Compound, Symmetry, System, Method, Mean outward relaxation of the nearest neighbours around the defect [Å], max. displacement of host atoms [Å]
MoNbN2, P-6m2, "neutral Mo vacancy, 36-atom cell", PBE, 0.103, 0.114
L12 Pt3Ni, -, "neutral Pt on the Ni site, 32-atom cell", PBE, 0.036, 0.036
GaAl2P2As, P1, "neutral Ga on the Al site (site 2 of 4), 24-atom cell", PBE, 0.006, 0.009
ZrNbC2, R-3m, "neutral Nb vacancy, 28-atom cell", r²SCAN, 0.115, 0.127